Simulation summary

## FeNi7 (space group Fm-3m)
r2SCAN+DMFT at 600 K with a fixed double counting results
relative change in resistivity for a tenfold reduction in the assumed scattering rate: 30 %
κel (DMFT, PM phase, T = 600 K): 29.0 W/(m K)

## monoclinic LaTaO4 (space group P21/c), (012) surface
r²SCAN results
surface energy σ: 0.93 J m-2

## Sc2Ni2In (space group P4/mbm)
r²SCAN results
r2SCAN-calculated λ × mean-squared phonon energy: 98 meV²
Allen-Dynes logarithmic average frequency ωln calculated with the r2SCAN functional: 16.0 meV

## BaBeSiO4 (space group Cm)
r²SCAN results
shear modulus: 34 GPa
Young's modulus of elasticity: 91 GPa

## Ag2HgCl5 (space group C2/c)
r2SCAN+rVV10 results
volume per atom: 25.4 Å3/atom

## BiCu3Ni4O12 (space group Im-3)
r²SCAN results
net magnetization: 0.20 Bohr magnetons per atom

## CaW2B6 (space group Immm)
Meep, on r2SCAN results
WGP extinction ratio at 365 nm: 23.4 dB
optical transmission through the wire-grid polarizer (WGP) at 365 nm: 66 %

## Ca6VO8 (space group Fm-3m)
r2SCAN with the gap of HSE06, with independent particles results
193 nm k value of the film: 0.35
thin-film refractive index (n) at λ = 193 nm: 2.04

## (310) Ag5Te3 surface (space group I4/mcm)
r2SCAN+rVV10 results
surface energy σ: 0.40 J m-2

## Ba2MnTiO6 (space group Fm-3m), element: Ba
harmonic phonons (r2SCAN+U, with PBEsol+U's Born charges) results
softest zone-centre optic mode frequency (r²SCAN+U, negative when imaginary): -84 cm^-1
ω_max(Γ) (r2SCAN+U, no LO-TO splitting): 706 cm^-1
lowest vibrational frequency among modes that double the unit cell (r2SCAN with Hubbard U, negative for an unstable mode): -63 cm^-1
frequency of the most unstable phonon mode from r²SCAN+U (negative, or 0 if all modes are stable): -84 cm^-1
maximum phonon frequency ω_max calculated with r²SCAN+U: 706 cm^-1

## Heusler Ni2MnSb (space group Fm-3m)
r²SCAN results
formation energy per atom: -0.19 eV/atom

## La3YSc4O12 (space group Pm)
r²SCAN results
lattice contribution to the thermal conductivity along a at 300 K (Boltzmann transport, r2SCAN functional): 4.18 W/(m K)
b-axis κl at T = 300 K obtained by solving the BTE with the r²SCAN functional: 3.88 W/(m K)
c-axis lattice thermal conductivity at 300 K from the Boltzmann transport equation with r2SCAN: 3.55 W/(m K)
phonon MFP at 50% of cumulative κL at 300 K from the Boltzmann transport equation with r2SCAN: 61.8 nm
mean κ_lat at 300 K with no phonon–isotope scattering (r2SCAN phonon BTE): 3.87 W/(m K)
relative weight of four-phonon processes in the scattering of heat-conducting phonons at 300 K (r2SCAN Boltzmann transport): 9.4 %